Calculated properties

When the Cd-Cd pair (Cd_Ga–Cd_Ga) in zinc blende GaP (space group F4̄3m) (charge -1, spin 1/2, about C2v symmetry, nucleus: P with 2 Ga at 2.30 Å and 2 Cd at 2.52 Å, with the most spin) is calculated with PBEsol on HSE06 geometries, the net spin on the atom (in its Voronoi cell) is 0.222 electrons. When the Ga-N pair (Ga_Hf–N_O) in ZrHfO₄ (space group Pc) (polar orthorhombic phase, Hf and Zr in alternate (001) planes, charge -1, spin 1/2, on the O site with 2 Hf and 1 Zr at a mean 2.11 Å, about C1 symmetry, nucleus: Hf with 6 O at 2.03 to 2.29 Å and 1 N at 2.22 Å, 2.22 Å from the atom with the most spin) is calculated with PBEsol on HSE06 geometries (remark: this charge is never the stable one), the net spin on the atom (in its Voronoi cell) is -0.006 electrons.